DFT results

r²SCAN on HSE06 geometries predicts that a defect pair of carbon at an interstitial site and substitutional antimony in diamond cubic Si (#227) (charge +2, spin 1/2, about Cs symmetry, nucleus: Si with 1 C at 1.85 Å and 3 Si at 2.34 to 2.43 Å, 1.85 Å from the atom with the most spin) has a net spin on the atom (in its Voronoi cell) of 0.013 electrons.

r2SCAN gives an In atom (with a share of the trapped electrons; neighbours O at 2.16, 2.19, 2.29 and 2.33 Å; nearest metal Ga at 2.70 Å; 4.15 Å from the defect) at interstitial H (charge -1; as a hydroxyl; nearest metals In at 2.4 Å, In at 2.5 Å, Zn at 2.6 Å, Zn at 2.8 Å and Ga at 3.1 Å) in amorphous InGaZnO4 of low density (5.24 g/cm³) (remark: not checked against measurements; a learned potential made the glass; metals trap two of the electrons, and in HSE06 such forms are almost never as stable as charge +1; includes a lasting rearrangement of the glass; without the cell's charged background, about 0.2 eV higher per unit of positive charge; with the core hole its sign may differ) an initial-state In 1s binding-energy shift (relative to its element's mean in the defect-free film) of 0.03 eV and an initial-state In 1s binding-energy shift (relative to the same atom without the defect) of 0.14 eV.

PBEsol ΔSCF on r²SCAN+rVV10 geometries predicts that an F atom (bonded to Si of the surface) of reacted WF6 (split into F5W (on O) and F (on Si)) on amorphous SiO2 surface with OH at an areal density of 4.1 nm⁻² (coverage 0.69 per nm²) (remark: not checked against measurements; one small patch, and a learned potential made the glass; the surface is metastable, as it has a lower form; other products may be lower) has a core-level F 1s binding-energy shift (relative to F bonded to W in gaseous WF6) of -0.94 eV.

harmonic transition-state theory on r²SCAN+rVV10//rev-vdW-DF2 gives the reaction Ru(EtCp)(dmpd)* + O* → Ru(CH3C(CH2)CHC(CH2)CH2)(EtCp)* + OH* on Ru(10-15) (dmpd: 2,4-dimethylpentadienyl) (remark: the same calculation in rev-vdW-DF2 missed its lab check on barriers; the barrier may be too low, as DFT didn't follow the whole path; the barrier may be far too high, as the path may not begin at the reactant's lowest pose) a log10 of the forward rate constant in s⁻¹ (200 °C, per site at unit coverages) of -10.0, a log10 of the forward rate constant in s⁻¹ (300 °C, per site at unit coverages) of -6.3, a log10 of the forward rate constant in s⁻¹ (400 °C, per site at unit coverages) of -3.6 and a log10 of the backward rate constant in s⁻¹ (300 °C, per site at unit coverages) of -15.3.

r2SCAN predicts that oxygen-site sulfur in monoclinic HfO2 (on the O site with 3 Hf neighbours at a mean 2.08 Å, net spin 0 μB at charge +4 and 1 μB at charge +3, in a metastable form at charge +3) (remark: it has rearranged away from the named sites; the same atoms are lower as another defect; one charge is never the lowest (negative U)) has a mass-weighted displacement ΔQ between the charge states (+4/+3) of 5.34 amu^½ Å and a largest displacement of an atom between the charge states (+4/+3) of 0.58 Å.

optB88-vdW//rev-vdW-DF2 predicts that cyclo[C(CHCH3)CHCH(O)CHCHCH]* → cyclo[C(CHCH2)CHCH(O)CHCHCH]* + H* on Mo(111) (remark: not checked against measurements) has a reaction energy (each species adsorbed separately) of -0.29 eV.